{"formula": "MgZr4N6", "sg": "C2/m", "case": "temperature: 300", "xc": "DFT (r2SCAN)", "lattice thermal conductivity along c at 300 K by the Boltzmann equation in r2SCAN [W/(m K)]": 7.24}
{"formula": "wurtzite zinc sulphide", "case": "temperature: 300", "xc": "r2SCAN+rVV10", "lattice thermal conductivity along c at 300 K by the Boltzmann equation in r2SCAN [W/(m K)]": 39.31, "lab value": "ZnS (phase not stated): thermal conductivity 27 W/(m K) (grade ZnS(m))"}
{"formula": "BiIrSe3", "sg": "Pnma", "case": "temperature: 300", "xc": "r2SCAN+rVV10", "lattice thermal conductivity along c at 300 K by the Boltzmann equation in r2SCAN [W/(m K)]": 1.93}
{"formula": "LiBaN", "sg": "Pca21", "case": "temperature: 300", "xc": "r2SCAN+rVV10", "lattice thermal conductivity along c at 300 K by the Boltzmann equation in r2SCAN [W/(m K)]": 1.48}
{"formula": "KCaVO4", "sg": "P21/c", "case": "temperature: 300", "xc": "DFT (r2SCAN)", "lattice thermal conductivity along c at 300 K by the Boltzmann equation in r2SCAN [W/(m K)]": 0.94}
{"formula": "Ca2Be3N3F", "sg": "Cmce", "case": "temperature: 300, grain: 20", "xc": "DFT (r2SCAN)", "lattice thermal conductivity along c at 300 K by the Boltzmann equation in r2SCAN [W/(m K)]": 9.83}
{"formula": "PbThTe3", "sg": "Fddd", "case": "temperature: 300", "xc": "DFT (r2SCAN)", "lattice thermal conductivity along c at 300 K by the Boltzmann equation in r2SCAN [W/(m K)]": 0.66}
{"formula": "KBaBiUO7", "sg": "Imma", "case": "temperature: 300", "xc": "DFT (r2SCAN)", "lattice thermal conductivity along c at 300 K by the Boltzmann equation in r2SCAN [W/(m K)]": 1.35}